| Crystal | Space group | Theory | Magnetic moment per atom [μB/atom] |
|---|---|---|---|
| Li₈B₇ | No. 187 | PBE | 0.00 |